Calculated properties

formula  space group  functional  remark  energy relative to the composition-weighted average of Sn2GeTe4 and Sn2GeSe4 in their C2/m forms [meV per atom]
Sn2GeTeSe3  #8  HISS+SOC  doubtful: it relaxed to a cell whose proportions differ from the given one's by over 8%  -0.668